Simulation summary

## NbPt<sub>2</sub> intermetallic in Immm
WC results
ΔE<sub>f</sub>: -0.74 eV per atom

## TiPt2Al in P4/mmm
HSE12 results
DOS near E<sub>F</sub> (about ±0.2 eV): 0.288 states/eV per atom
mean Fermi velocity ⟨v<sub>F</sub>⟩: 6.321 10⁵ m/s
VRH Poisson's ratio: 0.306
longitudinal sound velocity v<sub>l</sub> (polycrystalline): 5.103 km s⁻¹
polycrystalline transverse sound velocity: 2.697 km s⁻¹
Debye temperature (elastic): 367.4 K

## NbVMo<sub>4</sub> intermetallic in P2<sub>1</sub>/m, (001) biaxial strain, ε = +1.2%
r2SCAN results
d<sub>max</sub> from Nb to its first coordination shell: 3.190 Å
relative change in the (001) interplanar spacing: -1.099 %

## SnC<sub>9</sub>Si<sub>2</sub> in P-4m2, uniaxially strained by +2.4% along [110]
AM05 results
DOS near E<sub>F</sub> (about ±0.4 eV): 0.052 states/eV per atom